Ca2Ni4GaGe3 [P-4m2] was studied in DFT (r2SCAN), where its Fermi-level DOS projected onto Ca 3d orbitals (per eV per Ca atom) equals 0.40, its Fermi-level DOS projected onto Ni 3d orbitals (per eV per Ni atom) equals 0.64, its Fermi-level DOS projected onto Ga 4s orbitals (per eV per Ga atom) equals 0.045, its Fermi-level DOS projected onto Ga 4p orbitals (per eV per Ga atom) equals 0.46, its Fermi-level DOS projected onto Ge 4s orbitals (per eV per Ge atom) equals 0.041 and its Fermi-level DOS projected onto Ge 4p orbitals (per eV per Ge atom) equals 0.47. Within DFT (r2SCAN), Zr5Si2As2 [Cmce, no. 64] is found to have a formation energy per atom of -1.1 eV atom⁻¹. Within DFT (r2SCAN), TiGe [Cmcm, no. 63] is found to have a shear modulus of 69.0 GPa, a Young's modulus of elasticity of 177 GPa, a Poisson's ratio σ of 0.28, a theoretical density of 6.26 g/cm³, a bulk modulus of 133 GPa and a universal elastic anisotropy index of 1.1. Experiment gives TiGe (orthorhombic, Pmm2) a density of 5.86 g/cm³. Within DFT (r2SCAN), Ni4Pd3Pt2 [C2/m] is found to have a mean Bader basin volume V_Bader of Ni of 10.5 Å³, a mean Bader basin volume V_Bader of Pd of 14.6 Å³ and a mean Bader basin volume V_Bader of Pt of 17.1 Å³. Cs3InSe3 [C2/m, no. 12] was studied in r2SCAN+rVV10 shifted to the HSE06 gap, where its optical absorption edge at 1 μm⁻¹ (direct transitions only) equals 3.17 eV, its calculated blueshift of the absorption onset from the bandgap equals 0.17 eV, its optical absorption edge at 10 μm⁻¹ (direct transitions only) equals 3.70 eV, its coefficient of direct absorption for 589 nm light equals 0.00 per μm and its limiting efficiency of a 0.5-micrometre-thick solar cell based on the direct absorption spectrum equals 2.9 %. ScMg2Au4Al [R-3m] was studied in DFT (r2SCAN), where its unscreened Drude ħω_p equals 5.87 eV, its lowest principal unscreened plasma frequency equals 5.63 eV, its lowest plasmon energy equals 11.95 eV, its negative of the ratio of the real to the imaginary part of the permittivity at 633 nm equals 0.72, its solar absorptance αs (opaque) equals 27 % and its visible light transmission (VLT) through a 10 nm film equals 23 %. Within r2SCAN+rVV10, Na2HgSnCl6 [R3, no. 146] is found to have an average electron effective mass of 0.94 m0. Ba2Be2HfO6 [R-3m, no. 166] was studied in DFT (r2SCAN), where its in-plane (ab) hole effective mass equals 0.97 m0 and its mh* (∥ c) equals 5.4 m0. Ra2AgIO6 [Fm-3m] was studied in DFT (r2SCAN), where its density of states effective mass for electrons equals 0.30 m0, its conduction band effective density of states Nc at 300 K equals 4.1e+18 per cm³, its energy separation to the next conduction band equals 4.25 eV, its effective mass of a hole (m*h) equals 0.96 m0, its valence band DOS mass equals 6.5 m0 and its effective density of states for holes at T = 300 K equals 4.2e+20 per cm³. V5Cr [Cmmm] was studied in DFT (r2SCAN), where its colour parameter L* equals 78, its a* equals -1, its b* equals 0.00 and its chroma C* equals 1. PdGa2Al [Cmcm, no. 63] was studied in DFT (r2SCAN), where its Ga–Ga nearest-neighbor distance equals 2.50 Å and its nearest-neighbour Pd–Al distance equals 2.53 Å. LaRh3PtB [P6/mmm, no. 191] was studied in DFT (r2SCAN), where its electric field gradient Vzz at Rh equals -8.85 ×10²¹ V/m², its EFG asymmetry parameter η at the Rh site equals 0.70, its electric field gradient Vzz at B equals -0.48 ×10²¹ V/m², its EFG asymmetry parameter η at the B site equals 0.00, its unsigned quadrupole coupling constant (QCC) of B equals 0.469 MHz and its highest zero-field quadrupole resonance frequency of the B nuclei equals 0.235 MHz. LaZnInTe3 [P21/m] was studied in r2SCAN+rVV10, where its electric field gradient Vzz at La equals 2.88 ×10²¹ V/m², its EFG asymmetry parameter η at the La site equals 0.40, its unsigned quadrupole coupling constant (QCC) of La equals 14.3 MHz, its highest zero-field quadrupole resonance frequency of the La nuclei equals 3.02 MHz, its electric field gradient Vzz at Zn equals -0.55 ×10²¹ V/m² and its EFG asymmetry parameter η at the Zn site equals 0.78. Ba2Pd3Sn5 [Ibam] was studied in DFT (r2SCAN), where its maximum ρλ over the transport axes equals 30.8 ×10⁻¹⁶ Ω m². Ba2Rh5Ga4 [Fmmm, no. 69] was studied in DFT (r2SCAN), where its colour parameter L* equals 76, its a* equals 2, its b* equals 6 and its chroma C* equals 7. AcAg4Cd2 [I4/mmm, no. 139] was studied in DFT (r2SCAN), where its unscreened Drude ħω_p equals 5.04 eV, its lowest principal unscreened plasma frequency equals 4.88 eV, its lowest plasmon energy equals 7.22 eV, its negative of the ratio of the real to the imaginary part of the permittivity at 633 nm equals 0.70, its solar absorptance αs (opaque) equals 33 % and its visible light transmission (VLT) through a 10 nm film equals 32 %. Within DFT (r2SCAN), Nb3CSb [Cmcm, no. 63] is found to have an electric field gradient Vzz at C of -0.65 ×10²¹ V/m², an EFG asymmetry parameter η at the C site of 0.11, an electric field gradient Vzz at Sb of -5.17 ×10²¹ V/m², an EFG asymmetry parameter η at the Sb site of 0.16, an unsigned quadrupole coupling constant (QCC) of Sb of 67.8 MHz and a highest zero-field quadrupole resonance frequency of the Sb nuclei of 20.2 MHz. Within DFT (r2SCAN), Ti4Rh2In5 [P2/m] is found to have a fractional change in magnetic moment per fractional change in volume of -1.70 and a bulk modulus of 108 GPa. Within DFT (r2SCAN), Hf6AuAl2 [P-62m] is found to have a D(EF) of 0.65 per eV per atom. Within DFT (r2SCAN), Nb3AuC2 [P6_3/mmc, no. 194] is found to have an absorptive part of the interband relative permittivity at 0.5 eV of 100, an absorptive part of the interband relative permittivity at 0.75 eV of 59, an absorptive part of the interband relative permittivity at 1 eV of 34, an absorptive part of the interband relative permittivity at 1.25 eV of 35, an absorptive part of the interband relative permittivity at 1.5 eV of 36 and an absorptive part of the interband relative permittivity at 2 eV of 20. Within DFT (r2SCAN), ZrCo2 [P6_3/mmc, no. 194] is found to have a Co–Co nearest-neighbor distance of 2.43 Å and a nearest-neighbour Zr–Co distance of 2.87 Å. AgNiScF6 [P-31c, no. 163] was studied in r2SCAN+U, where its mean Bader basin volume V_Bader of Ag equals 20.3 Å³, its mean Bader basin volume V_Bader of Ni equals 8.9 Å³, its mean Bader basin volume V_Bader of Sc equals 8.2 Å³ and its mean Bader basin volume V_Bader of F equals 14.9 Å³. Within r2SCAN+rVV10, C9H14O3 [P-1, no. 2] is found to have a number of electrons in occupied 2p states per C atom of 2.9, a centroid of the occupied C 2p PDOS (E_VBM = 0) of -4.94 eV, a number of electrons in occupied 1s states per H atom of 0.6, a centroid of the occupied H 1s PDOS (E_VBM = 0) of -5.64 eV, a number of electrons in occupied 2p states per O atom of 4.7 and a centroid of the occupied O 2p PDOS (E_VBM = 0) of -5.01 eV. C12H8Cl2CuN4 [P21/c] was studied in r2SCAN+rVV10, where its a-axis hole effective mass equals 3.2 m0 and its mh* along b equals 45 m0. Within DFT (r2SCAN), SrYRu2Si2 [P4mm, no. 99] (remark: metallic, and in good metals electrons carry most of the heat) is found to have an electronic contribution to the thermal conductivity (WF law, PBEsol, 300 K) of 12 W/m·K, a ratio of bulk modulus to shear modulus of 1.33, a longitudinal speed of sound of 4.47 km/s, a transverse wave speed cT of 2.74 km/s, an average elastic wave velocity vm of 3.02 km/s, a Debye temp. of 324 K and an amorphous limit of the lattice thermal conductivity of 0.72 W/m·K. Within DFT (r2SCAN), Mo2RhPt5 [Amm2, no. 38] is found to have a formation energy per atom of -0.3 eV atom⁻¹. Within DFT (r2SCAN), La3Ni2In7 [Cmmm, no. 65] is found to have a number of electrons in occupied 5d states per La atom of 2.2, a mean energy of the filled lanthanum 5d states measured from the Fermi level of -1.91 eV, a number of electrons in occupied 4f states per La atom of 0.1, a mean energy of the filled lanthanum 4f states measured from the Fermi level of -1.31 eV, a number of electrons in occupied 3d states per Ni atom of 8.9 and a mean energy of the filled nickel 3d states measured from the Fermi level of -1.67 eV. La(BH4)3 [Fm-3c, no. 226] was studied in DFT (r2SCAN), where its average electron effective mass equals 30.00 m0. Cs2BaNpSe4 [P2/m, no. 10] was studied in r2SCAN+rVV10 shifted to the HSE06 gap, where its calculated blueshift of the absorption onset from the bandgap equals 0.22 eV, its optical absorption edge at 10 μm⁻¹ (direct transitions only) equals 2.52 eV, its coefficient of direct absorption for 589 nm light equals 1.3 per μm and its limiting efficiency of a 0.5-micrometre-thick solar cell based on the direct absorption spectrum equals 19.7 %. YMg4Pd5 [P4/mmm] was studied in DFT (r2SCAN), where its mean Bader basin volume V_Bader of Y equals 14.8 Å³, its mean Bader basin volume V_Bader of Mg equals 5.7 Å³ and its mean Bader basin volume V_Bader of Pd equals 26.2 Å³. Y2RhPt3Ge4 [P-4m2, no. 115] was studied in DFT (r2SCAN), where its mean Bader charge on yttrium atoms equals 1.82 e, its mean Bader charge on rhodium atoms equals -0.58 e, its mean Bader charge on platinum atoms equals -1.32 e and its mean Bader charge on germanium atoms equals 0.23 e. Within DFT (r2SCAN), NaLiHgO2 [P3m1, no. 156] is found to have a formation energy per atom of -1.2 eV atom⁻¹.